First-principles data

Compound  Symmetry  System  Theory  Remark  Result
gas-phase reaction Mo(NtBu)2(NMe2)2 + HF → Mo(NtBu)2F(NMe2) + HNMe2  -  -  transition-state theory on PBE0-D3(BJ)  not checked against measurements; the reactants first form a complex; the barrier from the reactants' complex may be much higher  log10 of the rate per molecule in s⁻¹ under 100 Pa of the co-reactant (200 °C) 4.8; log10 of the rate per molecule in s⁻¹ under 100 Pa of the co-reactant (300 °C) 4.4; log10 of the rate per molecule in s⁻¹ under 100 Pa of the co-reactant (400 °C) 4.1
gaseous GaH2(NEt2)  -  name: (diethylamido)dihydridogallium  ωB97M-V//ωB97X-D3(BJ)  the ion is at best metastable  Ga 4p share of the extra electron's orbital in the relaxed anion 64 %; Ga 4s share of the extra electron's orbital in the relaxed anion 12 %; N 2p share of the extra electron's orbital in the relaxed anion 9 %; H 1s share of the extra electron's orbital in the relaxed anion 9 %; share of the extra electron's orbital in the relaxed anion that lies outside the free atoms' occupied shells 4 %; root-mean-square radius of the extra electron's orbital in the relaxed anion 2.3 Å
quartz (SiO2)  P3_221  B-for-Si substitution neighboring an As-for-Si substitution (B_Si–As_Si), charge -1, spin 1/2, about C1 symmetry, nucleus: Si with 4 O at 1.60 to 1.63 Å, 3.19 Å from the atom with the most spin  PBEsol on HSE06 geometries  this charge is never the stable one; the isotropic part lacks core polarization  isotropic ²⁹Si hyperfine coupling a -8.72 MHz; axial ²⁹Si hyperfine coupling b (A∥ = a + 2b) -2.32 MHz
a-InGaZnO (In:Ga:Zn = 1:1:2)  -  Zn atom (bonded to 3 O and 1 H; to 4 O without the defect; 1.77 Å from the defect) at an O vacancy holding one H (charge +1; as H on metal; the missing O was bonded to 1 Ga and 2 Zn; nearest metals Ga at 1.8 Å, Zn at 2.0 Å, Zn at 2.5 Å, Zn at 3.5 Å and Zn at 3.7 Å)  HSE06 on r²SCAN geometries  such values missed their lab check; a learned potential made the glass  quadrupole coupling C_Q of ⁶⁷Zn -25.6 MHz
Si–N bond-breaking reaction between H2SO4 and Si(NH2)3-NHSiH3 (silicon nitride in the cluster approximation) under aqueous conditions  -  extra explicit H2O: 3, etchant: 1 mol/L, preassociated, mechanism: associative  ωB97M-V/C-PCM//B3LYP-D4  this method missed its lab check  Gibbs energy of the reactant complex relative to the separated reactants (25 °C) -37.1 kJ/mol; Gibbs energy of the first transition state relative to the separated reactants (Si-O forms, 25 °C) -33.8 kJ/mol; Gibbs energy of the first intermediate relative to the separated reactants (adduct, 25 °C) -41.5 kJ/mol; Gibbs energy of the second intermediate relative to the separated reactants (adduct, 25 °C) -99.0 kJ/mol; Gibbs energy of the third transition state relative to the separated reactants (H transfer, 25 °C) -97.2 kJ/mol; Gibbs energy of the third intermediate relative to the separated reactants (adduct, 25 °C) -95.6 kJ/mol
Ce-substituted Pca2₁ ZrO2, 12.5% of cation sites  -  (111) layer strained biaxially by +2%, random alloy modelled by a single Zr28Ce4O64 SQS, no domain walls, long axis as 1 and polarization direction as 3, fluorite taken as the nonpolar reference  r²SCAN+rVV10  not checked against measurements  piezoelectric constant e33 -1.65 C/m²; piezoelectric constant e31 -2.40 C/m²; piezoelectric constant e32 -1.99 C/m²; piezoelectric constant e15 -0.32 C/m²; piezoelectric constant e24 0.74 C/m²
cleavage of hydrogen from surface-bound CH3C(CH3)NCHC, with CH3C(CH2)NCHC and H both staying adsorbed, on NiSi2(111) terminated by silicon  -  -  optB88-vdW//rev-vdW-DF2  the same calculation in rev-vdW-DF2 missed its lab check  activation barrier from the adsorbed reactant 0.58 eV
HfO2(-111) (monoclinic, hydroxylated, terminal OH 2.3/nm², bridging OH 2.3/nm²)  -  band of the symmetric Mo-O stretch of O bonded to Hf and Mo (mixed with the skeletal bend at Hf bonded to seven O; one mode per cell) at the reacting site after the step O-H* + MoO2Cl2 → O-MoO2Cl* + HCl, A_cell = 1.3 nm²  rev-vdW-DF2  the product may have lower forms  mean length of the stretching bonds 1.769 Å
bare Mo(110)  -  surface Mo atom (bonded to H and 10 Mo, and to C of the adsorbate; level with the adsorbate-free surface's top heavy atom; one of 2 alike) beside the adsorbed product of the step Pt(MeCp)Me3 → Pt(MeCp)Me2* + Me*, coverage 0.89 per nm²  r²SCAN+rVV10  the product may have lower forms  bond length Mo-H 2.14 Å; shortest bond length Mo-Mo 2.65 Å; longest bond length Mo-Mo 3.18 Å; bond length Mo-C (to the adsorbate) 2.39 Å
perovskite SrTiO3:Ca (4 Ca_Sr per 8 f.u.)  -  one quasi-random cell, (110) film at -2% biaxial strain, space group Pm  r²SCAN+rVV10  not checked against measurements; for one orientation of the dopants  share of O in the valence band edge 0.97; share of Ti in the conduction band edge 0.93
hexagonal SiC  P6_3mc  silicon interstitial at the 30-degree C-core basal-plane Shockley partial, 4H polytype, Burgers vector 1/3⟨1-100⟩, line along ⟨11-20⟩, glide plane (0001), core structure: glide set, with its core atoms paired along the line, one defect per 12.3 Å of line  HSE06 on r²SCAN geometries  not checked against measurements  most stable charge state (at the core, Fermi level at mid-gap) 0.00 e; most stable charge state (in the bulk, Fermi level at mid-gap) 2 e; transition level above the bulk valence band (+2/+1, at the core) 1.37 eV; transition level above the bulk valence band (+1/0, at the core) 1.50 eV; transition level above the bulk valence band (+3/+2, in the bulk) 0.87 eV; transition level above the bulk valence band (+2/0, in the bulk) 2.17 eV
Ga-doped wurtzite Al0.67Sc0.33N with Ga on 16.7% of cation sites  -  film orientation (0001), +3% biaxial strain, Al24Sc16Ga8N48 simulation cell, one quasi-random structure  r²SCAN+rVV10  -  mean Born effective charge of N (perpendicular to c) -2.78 e; mean Born effective charge of N (along c) -3.04 e